Calculated properties

optB88-vdW gives the (111) cubic In2Y6C surface in No. 225 (5.6 Å film) an E_vac − E_F of 3.85 eV.
r2SCAN predicts that Fe substituting for Cu (site 2 of 2) in Y2Cu2Te in P-6m2 (1 in 12) has an energy of substitution of 1.10 eV.